DFT results

At the DFT-r2SCAN level, LaMn4Si2 (P42/mnm) (no spin) shows a crystallographic density Dx of 6.85 g/cm^3, an energy of cohesion of 3.68 eV atom⁻¹ and a density of states at the Fermi level of 0.994 per eV per atom.
At the DFT-r2SCAN level, MgZr(BO3)2 (R-3) shows a cell volume per atom of 9.9 Å³/atom.
At the DFT-r2SCAN level, NiFe3Si (R-3m, No. 166) shows a K0 of 194 GPa.
At the DFT-HSE06 level, GaMg2CuS4 (I-42m, No. 121) shows a calculated lowest direct bandgap of 3.00 eV and a calculated band gap including spin-orbit coupling of 2.99 eV.
According to DFT-r2SCAN, PtVO4 (Cmmm) has a magnetic moment per atom of 0.00 μ_B/atom.
According to DFT-HSE06, Bi2Sr3Ba3N2 (P63/mmc, No. 194) has a calculated band gap of 1.31 eV.
At the diffusion Monte Carlo on cohesion (with LDA's fixed nodes, against r2SCAN) level, tetragonal silicon(IV) sulfide shows a DMC correction to the cohesive energy of 0.05 eV atom⁻¹.
At the r2SCAN+rVV10 level, BiGaSe3 (P21/m) shows a magnetic moment per atom of 0.00 μ_B/atom.
According to r2SCAN+U+rVV10, Cu5Na2Si4O14 (P-1, No. 2) has a cell volume per atom of 11.4 Å³/atom.
According to DFT-r2SCAN, the (110) surface of Pr3Ge2Si2 (Immm) has a specific surface energy of 0.91 J/m^2.
At the HSEsol level, PbNaRbO3 (Cmcm, No. 63) shows a calculated band gap of 2.57 eV.
At the G0W0 with the Bethe-Salpeter equation (from r2SCAN) level, RbBr4 (P1, No. 1) shows a calculated Eg^opt (G0W0+BSE) of 2.58 eV, a lowest direct exciton energy (G0W0+BSE) of 2.61 eV and a calculated exciton binding energy included in the optical gap of 1.16 eV.